| compound | space group | case | theory | remark | result | experimental value |
|---|---|---|---|---|---|---|
| orthorhombic AlGa₂SbAs₂ (010) surface | Imm2, no. 44 | thickness t = 8.3 Å | DFT (PBEsol) | - | calculated E_gap 0.72 eV | - |
| chalcopyrite ZnSiAs2 | I-42d | - | DFT (PBE) | - | G_H 42.30 GPa; E_VRH 104.9 GPa; elastic tensor component C11 107.4 GPa; elastic tensor component C12 46.02 GPa; elastic tensor component C13 48.89 GPa; elastic tensor component C33 104.4 GPa | - |
| trigonal Cr₂NCl (112̄0) surface | P3m1, no. 156 | thickness t = 6.3 Å | DFT (PBE) | doubtful: it includes the strain energy of another functional's geometry | surface energy γ 0.76 J/m2 | - |
| InSe | R3m | sheet, 3 layers | PBE+D3 | - | IP 5.46 eV | - |
| Ge3Si3N8 | R3 | Al substituting for Si, 1 in 6 | SCAN | doubtful: it includes the strain energy of another functional's geometry | energy of substitution 0.79 eV | - |
| α-MoGe₂ (100) surface | - | thickness t = 9.5 Å | DFT (PBE) | - | density of states within about 0.2 eV of the Fermi energy 0.612 states/eV per atom | - |
| TiTaAl4 | Amm2 | Pb substituting for Al (site 2 of 4), 1 in 24 | DFT (PBE) | doubtful: it includes the strain energy of another functional's geometry | energy of substitution 2.43 eV | - |
| monoclinic Sn₂PbO₃ (010) surface | P2₁/m, no. 11 | thickness t = 3.9 Å | HSE06@PBE | - | calculated E_gap 2.29 eV | - |
| W2Mo2S7Te | P3m1 | As substituting for S (site 5 of 7), 1 in 21 | r2SCAN+D3(BJ) | doubtful | total spin magnetic moment of the cell 0.250 μB; largest single-site spin moment (m_max) 0.036 μB | - |
| Ta₆C₅Si | - | (100) slab, film thickness ~10 Å, {110}-oriented with respect to the parent cubic axes, Mo in place of the outermost Ta | DFT (r2SCAN) | - | density of states within about 0.2 eV of the Fermi energy 0.323 states/eV per atom | - |
| tetragonal Nb₅CN₄ | I4/m, no. 87 | - | DFT (r2SCAN) | - | density of states within about 0.4 eV of the Fermi energy 0.388 states/eV per atom | - |
| monoclinic AlGa₃PSb₃ | Cm, no. 8 | - | DFT (PBE) | - | unit-cell parameter a 14.15 Å; unit-cell parameter b 4.279 Å; c-axis lattice parameter 7.395 Å; ∠(a, c) of the conventional cell 100.0 ° | - |
| monoclinic Ti₈Si₇Ge | P2/m, no. 10 | v_Ti× center (site 2 of 4), periodic cell with 32 atoms | DFT (r2SCAN) | - | average displacement of first-nearest-neighbor atoms away from the defect site -0.046 Å; maximum host-atom displacement Δr_max 0.095 Å | - |
| zincblende SiGe | - | O_Ge center, 1/16 substitution | DFT (PBE) | - | mean dopant–neighbour distance over the 4 closest atoms 2.378 Å; change in average atomic volume -3.075 % | - |
| rhombohedral GeS | R3m, no. 160 | C_Ge center, biaxial ε_∥ = -3% on (0001), doping level 1/16 | DFT (PBE) | doubtful | energy of substitution 3.48 eV | - |
| monoclinic Ga₂TaScSi₂ | C2, no. 5 | - | DFT (PBE) | - | atomic volume 16.7 A^3/atom | - |
| triclinic InScGeSiO₇ | P1, no. 1 | v_O× center (site 3 of 7), periodic cell with 33 atoms | DFT (PBEsol) | - | maximum host-atom displacement Δr_max 0.722 Å | - |
| Sn3GeSi2 | Imm2 | - | PET-OMAD-S (machine-learned potential) | - | atomic volume 27.3 A^3/atom | - |
| rhombohedral BiNi₂Y₂Sb (112̄0) surface | R3m, no. 160 | thickness t = 9.1 Å | DFT (r2SCAN) | - | calculated E_g^dir 0.175 eV | - |
| Bi₂Sb₂SeTe₅ | - | As_Te center (next to 1 Bi and 2 Sb) in a sheet, 10% As-doped | DFT (PBEsol) | - | vacuum work function 5.16 eV | - |
| rock-salt AgCl | Fm-3m | (001) surface, 5.4 Å film | DFT (r2SCAN) | - | IP 5.89 eV | AgCl (Fm-3m): ionisation energy = 6 eV (photoemission threshold) |
| monoclinic NbYO₄ | P2/c, no. 13 | - | DFT (PBEsol) | - | low-frequency dielectric constant 17.2 | - |
| Pt₃SSe₅ | - | N_S center in a sheet, 1/4 substitution | HSEsol | - | calculated largest eigenvalue gap in the neighborhood of the Fermi level 1.926 eV; calculated highest occupied to lowest unoccupied eigenvalue gap 1.926 eV; total spin magnetic moment of the cell 1 μB; largest single-site spin moment (m_max) 0.600 μB | - |
| tetragonal SrN₂ (100) surface | I4/mmm, no. 139 | thickness t = 13.5 Å | DFT (PBE) | - | surface energy γ 0.57 J/m2 | - |